DFT results

| Compound | Space group | System | Method | Remark | Result |
|---|---|---|---|---|---|
| In2Ga3AlN6 | Cm | +1.5% biaxial strain in the (100) plane | PBEsol | - | d<sub>max</sub> from In to its first coordination shell 2.182 Å; relative change in the (100) interplanar spacing -0.736 % |
| InPO4 | Pnma | -2.4% uniaxial strain along [010] | r2SCAN | - | d<sub>max</sub> from In to its first coordination shell 2.268 Å; average lateral strain 0.623 % |
| In2GaAlSb4 | Pmm2, orthorhombic | - | PBEsol | - | d<sub>max</sub> from In to its first coordination shell 2.803 Å |
| GaInAsSb | #25 | +1.5% biaxial strain in the (010) plane | r2SCAN | - | d<sub>max</sub> from In to its first coordination shell 2.812 Å; relative change in the (010) interplanar spacing -0.832 % |
| AlGa<sub>3</sub>In<sub>2</sub>Sb<sub>6</sub> | #25 | +1.2% biaxial strain in the (100) plane | PBEsol | - | d<sub>max</sub> from In to its first coordination shell 2.820 Å; relative change in the (100) interplanar spacing -0.887 % |
| In<sub>4</sub>P<sub>3</sub>As | #8 | +1.5% biaxial strain in the (001) plane | r2SCAN | - | d<sub>max</sub> from In to its first coordination shell 2.647 Å; relative change in the (001) interplanar spacing -1.285 % |
| Al<sub>2</sub>GaIn<sub>3</sub>N<sub>6</sub> | #8 | -1.2% biaxial strain in the (001) plane | PBEsol | - | d<sub>max</sub> from In to its first coordination shell 2.198 Å; relative change in the (001) interplanar spacing 1.002 % |
| InGaSe2 | I222 | +1% biaxial strain in the (001) plane | PBE | - | d<sub>max</sub> from In to its first coordination shell 3.485 Å; relative change in the (001) interplanar spacing -0.768 % |
| InCd<sub>3</sub> | #71 | +1.6% uniaxial strain along [100] | PBEsol | - | d<sub>max</sub> from In to its first coordination shell 3.227 Å; average lateral strain -0.489 % |
| SnCuInAg | #6 | +2.4% biaxial strain in the (001) plane | PBEsol | - | d<sub>max</sub> from In to its first coordination shell 3.207 Å |
| Al<sub>2</sub>InAs<sub>2</sub>Sb | #44 | -1% uniaxial strain along [001] | r2SCAN | - | d<sub>max</sub> from In to its first coordination shell 2.764 Å; average lateral strain 0.336 % |
| In2Ga2As3Sb | Cm | -3% biaxial strain in the (001) plane | PBEsol | - | d<sub>max</sub> from In to its first coordination shell 2.754 Å; relative change in the (001) interplanar spacing 2.725 % |
| In<sub>5</sub>Te<sub>3</sub>S<sub>2</sub> | #139 | -4.5% uniaxial strain along [100], other dimensions held | PBEsol | doubtful: the result may have an error that comes from the set-up or the analysis | d<sub>max</sub> from In to its first coordination shell 3.011 Å |
| In2GaAlO6 | Cm, no. 8 | -2% biaxial strain parallel to (001) | r2SCAN | - | d<sub>max</sub> from In to its first coordination shell 2.352 Å; relative change in the (001) interplanar spacing 1.809 % |
| thortveitite-type indium germanate | - | -0.8% uniaxial strain along [100] | PBE | - | d<sub>max</sub> from In to its first coordination shell 2.238 Å; average lateral strain 0.304 % |
| InAl<sub>3</sub>La<sub>2</sub> | #25 | - | PBEsol | - | d<sub>max</sub> from In to its first coordination shell 2.764 Å |
| In<sub>2</sub>NiLa | #65 | - | PBEsol | - | d<sub>max</sub> from In to its first coordination shell 2.797 Å |
| Ga3InO6 | Cm | at 7.5 GPa | PBE | - | d<sub>max</sub> from In to its first coordination shell 2.186 Å; (V − V<sub>0</sub>)/V<sub>0</sub> -4.777 % |
| InSc<sub>3</sub>N<sub>4</sub> | #11 | +1.5% uniaxial strain along [100] | r2SCAN | - | d<sub>max</sub> from In to its first coordination shell 2.374 Å; average lateral strain -0.308 % |
| AlIn<sub>3</sub>N<sub>4</sub> | #6 | -1% uniaxial strain along [100] | r2SCAN | - | d<sub>max</sub> from In to its first coordination shell 2.226 Å; average lateral strain 0.263 % |
| SnIn<sub>3</sub>Au<sub>2</sub>Pd<sub>2</sub> | #38 | -1.2% uniaxial strain along [001] | LDA | - | d<sub>max</sub> from In to its first coordination shell 2.986 Å; average lateral strain 0.492 % |
| In3GaPAs3 | Pmm2 | -1% biaxial strain in the (001) plane | PBEsol | - | d<sub>max</sub> from In to its first coordination shell 2.630 Å; relative change in the (001) interplanar spacing 1.065 % |
| In3GaAsSb3 | Cm | +1.5% uniaxial strain along [100] | PBEsol | - | d<sub>max</sub> from In to its first coordination shell 2.848 Å; average lateral strain -0.343 % |
| GaInSc<sub>2</sub>N<sub>4</sub> | #11 | -2.4% biaxial strain in the (001) plane | PBEsol | - | d<sub>max</sub> from In to its first coordination shell 2.296 Å; relative change in the (001) interplanar spacing 1.229 % |
| In<sub>2</sub>AuNi | #10 | +0.75% biaxial strain in the (100) plane | PBEsol | - | d<sub>max</sub> from In to its first coordination shell 2.956 Å; relative change in the (100) interplanar spacing -0.851 % |
| GaInTe<sub>2</sub> | #23 | +2% biaxial strain in the (100) plane | PBE | - | d<sub>max</sub> from In to its first coordination shell 3.636 Å; relative change in the (100) interplanar spacing -0.885 % |
| In<sub>2</sub>Pt<sub>10</sub>CS | #47 | at 3 GPa | PBE | - | d<sub>max</sub> from In to its first coordination shell 2.957 Å; (V − V<sub>0</sub>)/V<sub>0</sub> -1.504 % |
| AlIn<sub>4</sub>Sb<sub>5</sub> | #44 | - | PBEsol | - | d<sub>max</sub> from In to its first coordination shell 2.828 Å |
| Al<sub>7</sub>InN<sub>8</sub> | #8 | -0.8% uniaxial strain along [100] | PBEsol | - | d<sub>max</sub> from In to its first coordination shell 2.136 Å; average lateral strain 0.190 % |
| In<sub>5</sub>Sb<sub>4</sub>Bi | #44 | -1.5% biaxial strain in the (001) plane | PBEsol | - | d<sub>max</sub> from In to its first coordination shell 2.883 Å; relative change in the (001) interplanar spacing 1.667 % |
| GaIn<sub>3</sub>As<sub>4</sub> | #38 | at 2 GPa | PBE | - | d<sub>max</sub> from In to its first coordination shell 2.664 Å; (V − V<sub>0</sub>)/V<sub>0</sub> -3.559 % |
| Cd2InVO6 | C2/m | +2% uniaxial strain along [001] | PBEsol | - | d<sub>max</sub> from In to its first coordination shell 2.183 Å; average lateral strain -0.723 % |